Within a mean-field microkinetic model on optB88-vdW//rev-vdW-DF2 (worse than guessing on published processes), thermal ALD of ZrAl3 on Al-terminated D023-ZrAl3(110) from Zr(CH3O)(MeCp)2(CH3), then Al(CH3)2Cl, then H2 (doses: 10 Pa for 2 s then 100 Pa for 10 s then 100 Pa for 10 s, with 5 s purges) (remark: this model missed its lab check; the model has no sink for the precursor's carbon, so any that stays limits growth; etching, with solid ZrC favoured; that may be false, as this functional puts deposition too far uphill; etching may be this functional's error) is found to have a net GPC (Al, 400 °C) of -4.2 atoms/nm² and a net GPC (Zr, 400 °C) of -1.4 atoms/nm².

Within DD-PBE0 on HSE06 geometries, the complex formed by a calcium substitutional on aluminum and a zinc substitutional on aluminum (CaAl–ZnAl) in 2H-aluminum nitride (charge 0, spin 1, about C1 symmetry, nucleus: Al with 4 N at 1.86 to 1.89 Å, 3.99 Å from the atom with the most spin) is found to have a quadrupole coupling constant C_Q(²⁷Al) of -3.71 MHz and a spin-up minus spin-down electron count in the atom's Voronoi cell of -0.002 electrons.

interstitial H at the (110) twin boundary in monoclinic HfO2 (charge -1, one solute atom per 1.15 nm²) was studied in r²SCAN (remark: not checked against measurements; no finite-size charge correction), where its segregation energy of the most favorable segregation site, with respect to an interstitial site in bulk HfO₂ (negative for binding) equals -0.37 eV.

The complex formed by a copper substitutional on zinc and a sulfur substitutional on oxygen (CuZn–SO) in B4 zinc oxide (charge +1, spin 1, about Cs symmetry, nucleus: O with 4 Zn at 1.95 to 1.98 Å, 5.34 Å from the atom with the most spin, mean of 2 alike) was studied in HSE06, where its isotropic ¹⁷O HFCC equals -2.90 MHz, its axial component of the ¹⁷O hyperfine tensor, (A∥ − A_iso)/2 equals -1.96 MHz, its ¹⁷O quadrupole coupling constant equals -0.57 MHz, its asymmetry parameter of the electric-field-gradient (EFG) tensor equals 0.06, its spin-up minus spin-down electron count in the atom's Voronoi cell equals 0.022 electrons and its atomic s spin population ρ_s (PAW sphere) equals 0.001 electrons.

Within PBEsol, the band of the antisymmetric N-H stretch of hydrogen-bonded NH2 bonded to Si (one mode per cell) at the reacting site after the step N-H* + HfCl4 → N-HfCl3* + HCl on amorphous Si₃N₄ surface terminated with 4.3 NH₂ and 4.3 NH groups per nm² (cell covering 1.2 square nanometres) (remark: not checked against measurements; one small patch, and a learned potential made the glass; the product may have lower forms; rough, from few k-points) is found to have a sum of the two in-plane components of the infrared intensity per cell of 510 km/mol.

Co interstitial in a-GeO₂ (for q = +2, averaged over cells with only the lowest-energy site of each counted) was studied in r²SCAN (remark: this method missed its lab check; a learned potential made the glass), where its distance from Co to its nearest neighbor equals 1.97 Å.

Within ωB97M-V//ωB97X-D3(BJ), gaseous SiMe2(hfac) (name: (hexafluoroacetylacetonato)dimethylsilicon) (remark: not checked against measurements) is found to have an adiabatic electron affinity EA_ad of 1.69 eV.

The reaction O-H* + AlMe3 → O-AlMe2* + CH4 (first ligand exchange) on GaAs(110) with Ga-OH and As-H surface groups, one on each top Ga and As atom (cell cross-section 1.35 nm² parallel to the surface) was studied in transition-state theory on ωB97M-V//r2SCAN+rVV10 (remark: r2SCAN+rVV10 missed its lab check on barriers), where its common logarithm of the barrier-crossing frequency per free site, in s⁻¹, from the gas at 1 Torr and 300 °C equals 4.3, its common logarithm of the barrier-crossing frequency per free site, in s⁻¹, from the gas at 1 Torr and 400 °C equals 3.5, its log10 of the rate constant in s⁻¹ from the adsorbed state at 100 °C equals 2.0, its log10 of the rate constant in s⁻¹ from the adsorbed state at 200 °C equals 4.3, its log10 of the rate constant in s⁻¹ from the adsorbed state at 300 °C equals 5.9 and its log10 of the rate constant in s⁻¹ from the adsorbed state at 400 °C equals 7.0.

Within PBEsol on HSE06 geometries, a substitutional rhodium dopant (RhC) in carbon (C) (Fd3̄m) (charge 0, spin 1/2, about C3v symmetry, nucleus: C with 4 C at 1.48 to 1.55 Å, 4.34 Å from the atom with the most spin, mean of 3 alike) is found to have an A_iso(¹³C) of 10.5 MHz, a dipolar part of the ¹³C hyperfine interaction, (A∥ − A_iso)/2 of 1.54 MHz and a spin-up minus spin-down electron count in the atom's Voronoi cell of 0.018 electrons.

Within HSE06 on r2SCAN geometries, a Zn atom (with a share of the trapped electrons; neighbours O at 1.96, 2.00 and 2.17 Å; nearest metal Zn at 2.57 Å; 1.63 Å from the defect) at an O vacancy (charge 0; the missing O was bonded to 4 Zn; nearest metals Zn at 1.6 Å, Zn at 1.8 Å, Zn at 1.9 Å, Zn at 2.6 Å and Ga at 3.5 Å) in amorphous InGaZnO_x (In/Ga/Zn molar ratio 1/3/6) (remark: such values missed their lab check; a learned potential made the glass) is found to have a zinc-67 quadrupolar coupling C_Q of 20.6 MHz and an EFG tensor asymmetry of 0.89.

the atomic N adsorbate on the NiAl (110) facet terminated by both Al and Ni (N coverage 10.0 atoms/nm² (7 per cell), most weakly bound adatom at its most stable site, the rest staying adsorbed) was studied in rev-vdW-DF2 (remark: the layer reconstructs the surface, and other reconstructions may be lower; metastable, as a structure with a displaced host atom lies over 1 eV lower), where its N vib. freq. (fixed host, min. of 3 modes) equals 289 1/cm, its frequency ν of the second stiffest of the three localized N modes with the host held fixed equals 354 1/cm and its N vibrational frequency (highest of three modes, frozen lattice) equals 859 1/cm.

a single Ag adatom at an A step (with a square microfacet) of Pt(111) was studied in transition-state theory on PBEsol (remark: the same calculation in r2SCAN+rVV10 missed its lab check on barriers; only a scale, as the barrier is under 3 kT), where its terrace diffusion hop rate per path at 250 °C equals 8.5e+10 s⁻¹ and its terrace diffusion hop rate per path at 400 °C equals 1.6e+11 s⁻¹.

An N atom (in C6H18N3Sn; bonded to 2 C and Sn; one of 3 alike) of the adsorbed product of the step Si-H* + Sn(NMe2)4 → Si-Sn(NMe2)3* + HNMe2 on Si₀.₅Ge₀.₅(100)-(2×1) with the dangling bond of every dimer atom saturated by one H (coverage 0.82 × 10¹⁴ cm⁻²) was studied in r2SCAN ΔSCF on r2SCAN+rVV10 geometries (remark: its lab check passed, but had no case like this; one random arrangement of the alloy; the product may have lower forms), where its N 1s binding energy (referenced to the vacuum level of the adsorbate-free surface, calibrated to one measured line) equals 402.02 eV.

O-deficient orthorhombic Pca2_1 HfO₂ with uncompensated vacancies on 3.12% of the O sites (biaxially strained (+2%) (001) film, Hf₃₂O₆₂ cell, single-domain reversal with the polar and non-polar spacer layers swapping roles) was studied in r2SCAN+rVV10, where its average anion displacement relative to the cations equals 0.541 Å and its average dynamical charge per anion along the switching path equals -1.92 e.

Within B2GP-PLYP-D3(BJ)//ωB97X-D3(BJ), the gas-phase dissociative ionization e⁻ + Cu(acac)(PMe3) → Cu(acac)⁺ + PMe3 + 2 e⁻ (acac: acetylacetonato) (remark: not checked against measurements; the double hybrid and the other functionals disagree) is found to have a thermochemical onset at 0 K of 10.36 eV.

diffusion of the pair of substitutional Si and a vacancy on Ta sites along the (10-13) twin boundary in WC-type TaN was studied in r²SCAN (remark: not checked against measurements), where its migration barrier along [12̄10] equals 2.53 eV and its migration barrier along [303̄2̄] equals 5.90 eV.

An added Se atom (bonded to 2 Si at 2.27 to 2.29 Å and 1 N at 2.33 Å; 5.5 Å into the amorphous Si3N4 from the interface) at an N dangling bond (backed by two Si) with Se in place of the N (charge +1; spin moment 1 μB; 5.5 Å into the amorphous Si3N4 from the interface) in a stack of layer of SiO₂ on top of Si₃N₄ was studied in HSE06 (remark: one small model of the interface), where its ground-state IAO charge of Se equals 0.00 e.

Within optB88-vdW//rev-vdW-DF2, SiH₃CH₃* → CH₃* + SiH₃* on Si-terminated TaSi₂(101̄2) with 3.9 N(CH₃)₂ nm⁻² preadsorbed (1.53 nm² of surface per periodic cell) (remark: the same calculation in rev-vdW-DF2 missed its lab check on clean surfaces' barriers; the layer rearranges into a higher form than its reference, and a lower one may exist; only an estimate, as no saddle converged) is found to have a saddle-point energy with respect to the gaseous reactant of 2.25 eV.

Within HSE06 on r2SCAN geometries, H_i at the Frank partial (vacancy type) in silicon (Si) (Fd3̄m) (Burgers vector 1/3⟨111⟩, line along ⟨110⟩, fault plane (111), core structure: 5/7 ring, with every atom fourfold, one defect per 15.4 Å of line) (remark: the same calculation in r2SCAN missed its lab check) is found to have a binding energy to the dislocation (positive = attractive) for a mid-gap Fermi level, charge state 0 at the core and +1 in the bulk of 0.72 eV, a binding energy to the dislocation in charge state +1 (positive = attractive) of 0.70 eV and a binding energy to the dislocation in charge state -1 (positive = attractive) of 1.08 eV.

Within r²SCAN, a freestanding 1.13-nm-thick (110)-oriented thin film of cobalt disilicide (CoSi₂) (Fm3̄m) (6 layers of atoms, upper face decorated with ordered chlorine adatoms (5 nm⁻²), J ∥ [001], T = 300 K) (remark: not checked against measurements) is found to have a G_ball/W (ΔE_F = -0.2 eV) of 5.15 G₀/nm, a G_ball/W (ΔE_F = -0.1 eV) of 5.16 G₀/nm, a G_ball/W (ΔE_F = +0.1 eV) of 4.93 G₀/nm and a G_ball/W (ΔE_F = +0.2 eV) of 5.57 G₀/nm.

Within rev-vdW-DF2, the reaction SiBrI* → SiI* + Br* on Si/Ti-terminated C54-TiSi2(131) (axes a < b < c) (remark: further bonds break past the saddle) is found to have an abs(ν_imag) at the TS, rigid slab of 8 1/cm and a Q_ads^TS (Bader, net) of -0.77 e.

Pt on Zr's site in monoclinic ZrO2 (P21/c) (charge +2, spin 1, about C1 symmetry, nucleus: O with 1 Pt at 1.96 Å and 2 Zr at 2.36 to 2.42 Å, with the most spin) was studied in PBEsol on HSE06 geometries (remark: a lower, rearranged state exists), where its isotropic ¹⁷O HFCC equals -9.88 MHz, its axial component of the ¹⁷O hyperfine tensor, (A∥ − A_iso)/2 equals -33.1 MHz, its ¹⁷O quadrupole coupling constant equals 7.84 MHz and its spin-up minus spin-down electron count in the atom's Voronoi cell equals 0.471 electrons.

Within transition-state theory with Eckart tunneling on ωB97M-V//ωB97X-D3(BJ), the gas-phase reaction Pt(CH₃)₂(CO)₂ + HBr → Pt(CH₃)Br(CO)₂ + CH₄ (remark: this method missed its lab check on rates) is found to have a common logarithm of the high-pressure limiting rate coefficient in cm³ molecule⁻¹ s⁻¹ at 100 °C of -23.4, a common logarithm of the high-pressure limiting rate coefficient in cm³ molecule⁻¹ s⁻¹ at 200 °C of -21.3, a common logarithm of the high-pressure limiting rate coefficient in cm³ molecule⁻¹ s⁻¹ at 300 °C of -19.9 and a common logarithm of the high-pressure limiting rate coefficient in cm³ molecule⁻¹ s⁻¹ at 400 °C of -18.9.

Within r²SCAN, Si on Al's site next to interstitial H in rhombohedral LaAlO3 (R-3c) (in its lowest form at each charge) (remark: rough, as the host's stress is far from linear; not checked against measurements) is found to have a lowest eigenvalue of the elastic dipole tensor in charge state 0 (positive for lattice expansion) of -6.9 eV, a second-largest principal component of the elastic dipole tensor for charge state 0 (positive if the defect expands the lattice) of 1.5 eV and a highest principal component of the elastic dipole tensor, P_max (charge state 0, positive for expansion of the host) of 18.2 eV.